At the r2SCAN+D3(BJ) level, a N-on-S substitution (next to 3 Ta) in TaSn2S2Se4 [P3m1] (1-in-8 replacement) shows a cell parameter a of 3.662 angstrom, a unit-cell parameter c of 18.40 angstrom, an average distance from the impurity site to the 3 nearest atoms of 2.034 angstrom and an atomic volume change ΔΩ/Ω0 of -0.349 %. At the hybrid DFT (HSE06) level, a P-on-N substitution in TiTaN [P3m1] (1-in-9 replacement) shows an average DOS within approximately ±0.4 eV of the Fermi level of 0.227 states/eV per atom. At the DFT (PBEsol) level, SrLaNiO4 [Cmcm] shows a volume per atom of 12.6 A^3/atom. According to r2SCAN+SOC, a Ta-on-Sc substitution (10-fold site) in Sc3FeSi3 [C2/m] (1-in-18 replacement) has an average DOS within approximately ±0.4 eV of the Fermi level of 0.571 states/eV per atom. According to r2SCAN+D3(BJ), RhPd14Ag [Amm2] has an average DOS within approximately ±0.4 eV of the Fermi level of 1.266 states/eV per atom, an electron spin polarization in an energy window around EF of -35.67 % and a maximum local spin moment of 1.364 Bohr magnetons. At the DFT (r2SCAN) level, a neutral missing Ga atom (next to 1 N) in Ga2NAs [Cm] (32-atom cell, μi = μi(pure element)) shows a formation energy of 1.82 eV. According to MACE-MPA-0 (machine-learned potential), a neutral Zn-on-Ca antisite (site 1 of 2) in Ca3ZnO4 [Pmn21] (32-atom cell, from the pure elements) has a formation energy of 3.23 eV. At the OFR2 level, ZrTaRu(110) surface [I4mm] (thickness t = 11.3 Å) (remark: doubtful: it includes the strain energy of another functional's geometry) shows a surface energy σ of 2.33 J/m2.